Simulation summary

CaPO3 (P21/c) was studied in r2SCAN meta-GGA, where its mean Bader charge (Ca) equals 1.66 e, its mean Bader charge (P) equals 3.03 e and its mean Bader charge (O) equals -1.56 e.
Ba2Pd4ZnGa3 (P-4m2, tetragonal) was studied in r2SCAN meta-GGA, where its mean Bader charge (Ba) equals 1.27 e, its mean Bader charge (Pd) equals -0.82 e, its mean Bader charge (Zn) equals 0.18 e and its mean Bader charge (Ga) equals 0.18 e.
Within r2SCAN meta-GGA, Fe2IrPt2 (Immm, orthorhombic) is found to have a mean Bader charge (Fe) of 0.85 e, a mean Bader charge (Ir) of -0.71 e and a mean Bader charge (Pt) of -0.50 e.
LaMoBO6 (P2_1/c, monoclinic) was studied in r2SCAN meta-GGA, where its mean Bader charge (La) equals 2.31 e, its mean Bader charge (Mo) equals 2.77 e, its mean Bader charge (B) equals 2.43 e and its mean Bader charge (O) equals -1.25 e.
Within r2SCAN+rVV10, Ca2AgSb (P4/mmm, tetragonal) is found to have a mean Bader charge (Ca) of 1.35 e, a mean Bader charge (Ag) of -1.05 e and a mean Bader charge (Sb) of -1.65 e.
K3LiU2Te6 (C2/m, monoclinic) was studied in r2SCAN+rVV10, where its mean Bader charge (K) equals 0.79 e, its mean Bader charge (Li) equals 0.91 e, its mean Bader charge (U) equals 1.78 e and its mean Bader charge (Te) equals -1.14 e.
Within r2SCAN meta-GGA, potassium hexafluorobromate (R-3m, rhombohedral) is found to have a mean Bader charge (K) of 0.93 e, a mean Bader charge (Br) of 2.42 e and a mean Bader charge (F) of -0.56 e.
Within r2SCAN+rVV10, Rb3Nd2HoTe6 (C2/m, monoclinic) is found to have a mean Bader charge (Rb) of 0.78 e, a mean Bader charge (Nd) of 1.79 e, a mean Bader charge (Ho) of 1.81 e and a mean Bader charge (Te) of -1.29 e.
CaCu8P4 (I4/m) was studied in r2SCAN meta-GGA, where its mean Bader charge (Ca) equals 1.52 e, its mean Bader charge (Cu) equals 0.23 e and its mean Bader charge (P) equals -0.85 e.
Within r2SCAN meta-GGA, Mg2Ag2Au3 (C2/m, monoclinic) is found to have a mean Bader charge (Mg) of 1.61 e, a mean Bader charge (Ag) of -0.46 e and a mean Bader charge (Au) of -0.77 e.
Ni10Sn5P3 (P-1, triclinic) was studied in r2SCAN meta-GGA, where its mean Bader charge (Ni) equals -0.11 e, its mean Bader charge (Sn) equals 0.44 e and its mean Bader charge (P) equals -0.38 e.
Within r2SCAN meta-GGA, TaCrGa (Imma, orthorhombic) is found to have a mean Bader charge (Ta) of 0.56 e, a mean Bader charge (Cr) of 0.08 e and a mean Bader charge (Ga) of -0.64 e.
Within r2SCAN meta-GGA, SrTiIrO6 (P312, trigonal) is found to have a mean Bader charge (Sr) of 1.71 e, a mean Bader charge (Ti) of 2.34 e, a mean Bader charge (Ir) of 2.30 e and a mean Bader charge (O) of -1.06 e.
SrAgScS3 (P2_1/m, monoclinic) was studied in r2SCAN meta-GGA, where its mean Bader charge (Ag) equals 0.22 e, its mean Bader charge (Sr) equals 1.56 e, its mean Bader charge (Sc) equals 1.87 e and its mean Bader charge (S) equals -1.22 e.
Sc7Sn3N2 (Cmmm, orthorhombic) was studied in r2SCAN meta-GGA, where its mean Bader charge (Sc) equals 1.45 e, its mean Bader charge (Sn) equals -2.02 e and its mean Bader charge (N) equals -2.05 e.
Sc3Au2Sn3 (P-62m, hexagonal) was studied in r2SCAN meta-GGA, where its mean Bader charge (Sc) equals 1.54 e, its mean Bader charge (Au) equals -1.53 e and its mean Bader charge (Sn) equals -0.52 e.
Ti2CrNi9 (P4/mmm, tetragonal) was studied in r2SCAN meta-GGA, where its mean Bader charge (Ti) equals 1.45 e, its mean Bader charge (Cr) equals 0.85 e and its mean Bader charge (Ni) equals -0.42 e.
RbThBS4 (P21/m) was studied in r2SCAN meta-GGA, where its mean Bader charge (Rb) equals 0.85 e, its mean Bader charge (Th) equals 2.39 e, its mean Bader charge (B) equals 1.56 e and its mean Bader charge (S) equals -1.20 e.
Within r2SCAN meta-GGA, Sr3Cu4Zn4 (C2/m, monoclinic) is found to have a mean Bader charge (Sr) of 1.36 e, a mean Bader charge (Cu) of -0.60 e and a mean Bader charge (Zn) of -0.42 e.
Within r2SCAN meta-GGA, V4Mo2In3C3 (C2/c, monoclinic) is found to have a mean Bader charge (V) of 1.20 e, a mean Bader charge (Mo) of 0.76 e, a mean Bader charge (In) of -0.39 e and a mean Bader charge (C) of -1.72 e.
Within r2SCAN meta-GGA, Co6AlGe (P4/mmm, tetragonal) is found to have a mean Bader charge (Co) of -0.32 e, a mean Bader charge (Al) of 1.93 e and a mean Bader charge (Ge) of -0.01 e.
Ag5Cu2F12 (Cm, monoclinic) was studied in r2SCAN+U, where its mean Bader charge (Ag) equals 1.09 e, its mean Bader charge (Cu) equals 1.44 e and its mean Bader charge (F) equals -0.69 e.
Within r2SCAN meta-GGA, Ag5SbO4 (C2/m, monoclinic) is found to have a mean Bader charge (Ag) of 0.38 e, a mean Bader charge (Sb) of 2.94 e and a mean Bader charge (O) of -1.21 e.
Within r2SCAN+rVV10, Rb3Ba2PaTe6 (C2/m, monoclinic) is found to have a mean Bader charge (Rb) of 0.79 e, a mean Bader charge (Ba) of 1.40 e, a mean Bader charge (Pa) of 1.97 e and a mean Bader charge (Te) of -1.19 e.